First-principles data

## Ni5Ga3Sn2 (Cmcm), r2SCAN structure, axes a < c < b
PBEsol results
a-axis ρ₀λ figure of merit in the constant-mean-free-path approximation: 9.07 ×10⁻¹⁶ Ω m²
ρλ along the b axis at constant λ: 15.5 ×10⁻¹⁶ Ω m²
(ρ₀λ)_c, constant mean free path: 18.2 ×10⁻¹⁶ Ω m²
ρ_0λ from the directionally averaged conductivity in the constant-mean-free-path approximation: 13.1 ×10⁻¹⁶ Ω m²

## InTaSe2 (P-6m2), r2SCAN structure
r2SCAN + SOC results
remark: the lattice has imaginary phonons at 295 K in one or more functionals
a-axis ρ₀λ figure of merit in the constant-mean-free-path approximation: 19.0 ×10⁻¹⁶ Ω m²
(ρ₀λ)_c, constant mean free path: 35.9 ×10⁻¹⁶ Ω m²
ρ_0λ from the directionally averaged conductivity in the constant-mean-free-path approximation: 22.6 ×10⁻¹⁶ Ω m²

## δ′-LiAl3, r²SCAN geometry
PBEsol results
ρ₀λ product (constant mean free path approximation): 7.97 ×10⁻¹⁶ Ω m²

## D022 Al3Ti (I4/mmm), r2SCAN structure
LAK results
a-axis ρ₀λ figure of merit in the constant-mean-free-path approximation: 14.0 ×10⁻¹⁶ Ω m²
(ρ₀λ)_c, constant mean free path: 14.9 ×10⁻¹⁶ Ω m²
ρ_0λ from the directionally averaged conductivity in the constant-mean-free-path approximation: 14.3 ×10⁻¹⁶ Ω m²